## polar orthorhombic (Pca21) Hf0.5Zr0.5O2, (011) film at +3% biaxial strain, one quasi-random Hf16Zr16O64 cell, uniform polarization reversal through the tetragonal structure
r²SCAN+rVV10 results
remark: the tetragonal structure is distorted
average anion displacement during polarization switching, measured against the cations: 0.497 Å
path-averaged effective charge of an anion: -1.91 e